CaYPtCu [Amm2] by r²SCAN → C_abs/V of a small sphere in water (400–700 nm) 23 μm²/μm³, C_abs/V of a small sphere in water (700–1350 nm) 6.2 μm²/μm³
V₅Fe₄Co [P4/mmm] by r²SCAN → C_abs/V of a small sphere in water (400–700 nm) 9.7 μm²/μm³, C_abs/V of a small sphere in water (700–1350 nm) 5.4 μm²/μm³
TiRhIn [P4/mmm] by r²SCAN → C_abs/V of a small sphere in water (400–700 nm) 11 μm²/μm³, C_abs/V of a small sphere in water (700–1350 nm) 4.7 μm²/μm³
Y₂C₂F [C2/c] by r²SCAN → C_abs/V of a small sphere in water (400–700 nm) 22 μm²/μm³, C_abs/V of a small sphere in water (700–1350 nm) 9.9 μm²/μm³
CaAu₄Al₈Si [P4mm] by r²SCAN → C_abs/V of a small sphere in water (400–700 nm) 16 μm²/μm³, C_abs/V of a small sphere in water (700–1350 nm) 7.2 μm²/μm³
La₂Zn₇Al [P4̄m2] by r²SCAN → C_abs/V of a small sphere in water (400–700 nm) 19 μm²/μm³, C_abs/V of a small sphere in water (700–1350 nm) 6.3 μm²/μm³
IrGe [P63/mmc] by r²SCAN → C_abs/V of a small sphere in water (400–700 nm) 20 μm²/μm³, C_abs/V of a small sphere in water (700–1350 nm) 5.6 μm²/μm³
La₆SiP₂Se₃ [C2/m] by r2SCAN+rVV10 → C_abs/V of a small sphere in water (400–700 nm) 11 μm²/μm³, C_abs/V of a small sphere in water (700–1350 nm) 14 μm²/μm³
Y₂Pd₂Sn [P4/mbm] by r²SCAN → C_abs/V of a small sphere in water (400–700 nm) 16 μm²/μm³, C_abs/V of a small sphere in water (700–1350 nm) 6.6 μm²/μm³
SrIrPtGa₂ [P4/nmm] by r²SCAN → C_abs/V of a small sphere in water (400–700 nm) 21 μm²/μm³, C_abs/V of a small sphere in water (700–1350 nm) 5.6 μm²/μm³
ScRhAu4 [C2/m] by r²SCAN → C_abs/V of a small sphere in water (400–700 nm) 14 μm²/μm³, C_abs/V of a small sphere in water (700–1350 nm) 5.6 μm²/μm³
Fe₃GaSn₂ [P6/mmm] by r²SCAN → C_abs/V of a small sphere in water (400–700 nm) 12 μm²/μm³, C_abs/V of a small sphere in water (700–1350 nm) 4.6 μm²/μm³
Ba₅Ga₅Sb [P6̄m2] by r²SCAN → C_abs/V of a small sphere in water (400–700 nm) 15 μm²/μm³, C_abs/V of a small sphere in water (700–1350 nm) 3.9 μm²/μm³
Sr2Cu6As3 [P-62m] by r²SCAN → C_abs/V of a small sphere in water (400–700 nm) 16 μm²/μm³, C_abs/V of a small sphere in water (700–1350 nm) 5.3 μm²/μm³
Pd₃Au₄Bi [I4/mmm] by r²SCAN → C_abs/V of a small sphere in water (400–700 nm) 17 μm²/μm³, C_abs/V of a small sphere in water (700–1350 nm) 3.8 μm²/μm³
Sr₂ScSnO₆ [Fm3̄m] by r²SCAN → C_abs/V of a small sphere in water (400–700 nm) 0.53 μm²/μm³, C_abs/V of a small sphere in water (700–1350 nm) 15 μm²/μm³